First-principles data

* tetragonal Li₂SiTe₄Zn (No. 121): r2SCAN+rVV10 density 4.52 g/cm³, energy above competing phases 29 meV/atom, cohesive energy 3.06 eV/atom
* hexagonal Ga₃Ho (No. 194): DFT (r2SCAN) density 8.32 g/cm³, energy above competing phases 11 meV/atom, states at Fermi level 0.27 per eV per atom [experimental value: Ga3Ho (δ, β-PuAl3 type, P63/mmc): density = 8.26 g/cm³ (X-ray diffraction)]
* tetragonal CdKP (No. 129): DFT (r2SCAN) density 3.92 g/cm³, energy above competing phases -91 meV/atom, cohesive energy 2.26 eV/atom
* Ca3PdGe3 (Cmcm): DFT (r2SCAN) density 4.70 g/cm³, energy above competing phases 40 meV/atom, cohesive energy 3.89 eV/atom, states at Fermi level 0.34 per eV per atom
* orthorhombic GdHgNi₂ (No. 51): DFT (r2SCAN) density 11.30 g/cm³, energy above competing phases -5 meV/atom, cohesive energy 3.82 eV/atom, states at Fermi level 0.66 per eV per atom
* cubic PaTc₂Tm (No. 225): DFT (r2SCAN) density 12.73 g/cm³, energy above competing phases 64 meV/atom, states at Fermi level 0.67 per eV per atom
* hexagonal BiLa₁₂Ni₂₃Rh₃₆ (No. 187): DFT (r2SCAN) density 9.86 g/cm³, energy above competing phases 22 meV/atom, cohesive energy 5.25 eV/atom, states at Fermi level 0.93 per eV per atom
* triclinic Hg₈RuTe₁₂Zn₃ (No. 1), without spin polarization: r2SCAN+rVV10 density 7.42 g/cm³, cohesive energy 2.16 eV/atom, states at Fermi level 0.041 per eV per atom
* SrZn2O3 (Pmn21): DFT (r2SCAN) density 5.35 g/cm³, energy above competing phases 77 meV/atom, cohesive energy 4.23 eV/atom
* orthorhombic AgGa₂Tb (No. 63): DFT (r2SCAN) density 8.72 g/cm³, energy above competing phases 58 meV/atom, states at Fermi level 0.36 per eV per atom
* triclinic Li₂Mn₃O₇ (No. 2): r2SCAN+U density 4.08 g/cm³, energy above competing phases 18 meV/atom
* UAuSb2 (P4/nmm): r2SCAN+rVV10 density 11.62 g/cm³, energy above competing phases -12 meV/atom, cohesive energy 4.33 eV/atom, states at Fermi level 0.35 per eV per atom
* Ca3Bi4 (I-43d): r2SCAN+rVV10 density 7.11 g/cm³, energy above competing phases 210 meV/atom, cohesive energy 3.00 eV/atom, states at Fermi level 0.67 per eV per atom
* tetragonal PdPrSb₂ (No. 129): DFT (r2SCAN) density 8.05 g/cm³, energy above competing phases 8 meV/atom, states at Fermi level 0.61 per eV per atom
* YPdGa2 (Cmcm): DFT (r2SCAN) density 7.58 g/cm³, energy above competing phases -23 meV/atom, cohesive energy 4.33 eV/atom, states at Fermi level 0.37 per eV per atom
* rhombohedral I₆TaV (No. 146): DFT (r2SCAN) density 5.27 g/cm³, energy above competing phases 38 meV/atom, cohesive energy 3.16 eV/atom
* orthorhombic Cd₂CuGaSe₄ (No. 31): DFT (r2SCAN) density 5.56 g/cm³, energy above competing phases 18 meV/atom, cohesive energy 3.02 eV/atom
* tetragonal AlNi₂Si₃ (No. 115): DFT (r2SCAN) density 4.78 g/cm³, energy above competing phases -20 meV/atom, cohesive energy 4.96 eV/atom, states at Fermi level 0.17 per eV per atom
* DyFeO₃ orthoferrite: DFT (r2SCAN) density 7.92 g/cm³, energy above competing phases -7 meV/atom [experimental value: density = 7.816 g/cm³ (single crystal, X-ray density, X-ray diffraction)]
* hexagonal BaPd₃Tl₂ (No. 183): DFT (r2SCAN) density 10.49 g/cm³, energy above competing phases -27 meV/atom, cohesive energy 3.57 eV/atom, states at Fermi level 0.29 per eV per atom
* α-O₃SiSr (No. 15): DFT (r2SCAN) density 3.65 g/cm³, energy above competing phases -57 meV/atom, cohesive energy 6.27 eV/atom [experimental value: density = 3.65 g/cm³ (monoclinic)]
* HfTiW4 (F-43m): DFT (PBEsol) density 15.29 g/cm³, energy above competing phases 71 meV/atom, states at Fermi level 0.42 per eV per atom
* AuGa24B7N32 (P1): DFT (r2SCAN) density 5.94 g/cm³, energy above competing phases 262 meV/atom, cohesive energy 4.72 eV/atom
* orthorhombic CaO₃Sn (No. 62): DFT (r2SCAN) density 5.55 g/cm³, energy above competing phases -23 meV/atom, cohesive energy 5.25 eV/atom [experimental value: density = 5.572 g/cm³ (perovskite type, X-ray cell volume)]